1. overlayer of CH on Al-terminated Ni2Al3(10-11), surface cell area 1.21 nm²: r2SCAN+rVV10//rev-vdW-DF2 (remark: not checked against measurements; lies above a mixture of thinner and denser layers in rev-vdW-DF2) mean formation energy per adsorbate (9.1 per nm², against CH4(g) and H2(g)) 1.14 eV